Calculated properties

r2SCAN gives Pt5B2 (C2/c, No. 15) a mean Bader charge (Pt) of -0.19 e and a mean Bader charge (B) of 0.47 e.
r2SCAN gives ZrNi8 (I4/mmm) a shear modulus of 86.4 GPa, a Young's modulus of 226 GPa, a Poisson ratio of 0.31, a density of 8.95 g/cm³, a hydrostatic bulk modulus of 199 GPa and a universal anisotropy index of 0.67.
r2SCAN predicts that Rh6RuCr (P4/mmm, No. 123) has a field gradient Vzz (Cr) of -0.65 ×10²¹ V/m², a field gradient's asymmetry (Cr) of 0.00, a quadrupole coupling size (Cr) of 2.35 MHz, a highest NQR line (Cr) of 1.18 MHz, a field gradient Vzz (Ru) of 2.11 ×10²¹ V/m² and a field gradient's asymmetry (Ru) of 0.00.
r2SCAN predicts that TaAuAl2 (P4/mmm) has an elastic constant (C11) of 258 GPa, an elastic constant (C12) of 138 GPa, an elastic constant (C13) of 110 GPa, an elastic constant (C33) of 238 GPa, an elastic constant (C44) of 73.1 GPa and an elastic constant (C66) of 107 GPa.
r2SCAN gives AlAg4Mg5 (P4/mmm, No. 123) a reflectance (450 nm) of 81 %, a reflectance (550 nm) of 83 %, a reflectance (633 nm) of 81 % and a reflectance (650 nm) of 80 %.
r2SCAN gives Al5Rh4V (P4/mmm, No. 123) an electrons per atom (filled shells, V 3d) of 4.0, a band centre from the Fermi level (filled shells, V 3d) of -1.57 eV, an electrons per atom (filled shells, Rh 4d) of 8.5, a band centre from the Fermi level (filled shells, Rh 4d) of -3.48 eV, an electrons per atom (filled shells, Al 3p) of 2.1 and a band centre from the Fermi level (filled shells, Al 3p) of -4.45 eV.
r2SCAN predicts that ZrRu2Ge (Fm-3m, No. 225) has a shear modulus of 106 GPa, a Young's modulus of 276 GPa, a Poisson ratio of 0.29, a density of 9.98 g/cm³, a hydrostatic bulk modulus of 223 GPa and a universal anisotropy index of 0.06.
r2SCAN gives Nb2V3Pt (P63/mmc) a shear modulus of 91.0 GPa, a Young's modulus of 240 GPa, a Poisson ratio of 0.32, a density of 9.66 g/cm³, a hydrostatic bulk modulus of 219 GPa and a universal anisotropy index of 0.08.